First-principles data

[HSE] CsAgF5 (space group C2/m): enthalpy of formation = -1.44 eV per atom